Simulation summary

ωB97X-D3(BJ) run on gaseous Se(NH2)(OiPr)⁻, doublet, anion of: amido(isopropoxo)selenium finished: R_Se–N = 1.963 Å, R_Se–O = 2.138 Å, nitrogen–selenium–oxygen angle = 154 °